Within r²SCAN, MgPbSn2Te4 [P2/m] (+1.5% biaxial strain in the (001) plane) (remark: without LO-TO splitting) is found to have a highest-frequency Γ mode without LO–TO splitting of 157 cm^-1.
Within GGA-PBEsol, ZrScAu2 [P4mm] (remark: doubtful: the cell and its end members may not have kept one structure) is found to have a ΔH_mix relative to ZrAu (P4/nmm) and ScAu (P4/nmm) of 39.96 meV atom⁻¹.
ZrMn2Ti3Nb3Au3 [Cmm2] was studied in r²SCAN, where its volume equals 17 Å³ per atom.
Within HSE, Sc2S [P-3m1] (+1.2% uniaxial strain along [1-100]) is found to have a volume of 21 Å³ per atom.
In4AlN5 [Imm2] (+2.4% uniaxial strain along [010], other dimensions held) was studied in GGA-PBEsol (remark: without LO-TO splitting), where its highest-frequency Γ mode without LO–TO splitting equals 636 cm^-1.
RbLi2Bi [R3m] was studied in WC, where its DOS near EF (about ±0.2 eV) equals 0.048 states/eV per atom.
SrLi2Te2 [I4/mmm] was studied in PET-OMAD-S (machine-learned potential) (remark: without LO-TO splitting), where its highest-frequency Γ mode without LO–TO splitting equals 357 cm^-1.
WV2SiC4 [P3m1] was studied in GGA-PBEsol, where its heat of formation equals 0.2 eV/atom.
Within v2-sregTM, MnSnAl [P42/mmc] (on the lattice of MnGaAl) is found to have a net spin moment of 0.5 μ_B/atom.
Within r²SCAN+D4, Cd2ZnSeSTe [C2] is found to have a harmonic average of the effective mass of holes over crystal directions of 0.270 m_0 and a ΔH_mix relative to Cd2ZnS2Te (Imm2) and Cd2ZnSe2Te (Imm2) of 0.158 meV atom⁻¹.
In5Al3P4Sb4 [R3m] was studied in LDA (remark: doubtful: it includes the strain energy of another functional's geometry), where its heat of formation equals -0.2 eV/atom.
VPt3 [Pm-3m] was studied in r²SCAN, where its lowest optical-branch frequency at the BZ center (negative for an imaginary mode) equals 115.0 cm^-1.
Zn2SnSiN4 [I-4] (-2% biaxial strain in the (001) plane) was studied in GGA-PBEsol (remark: without LO-TO splitting), where its highest-frequency Γ mode without LO–TO splitting equals 795 cm^-1.
In4S4TeSe [Imm2] was studied in AK13 (remark: doubtful), where its harmonic average of the effective mass of holes over crystal directions equals 7.036 m_0.
Mg4SiGeO8 [P3m1] was studied in r²SCAN-L, where its volume equals 11 Å³ per atom.
Si2STe2Se [Cm] was studied in r²SCAN+rVV10, where its average electron effective mass equals 0.53 m_0.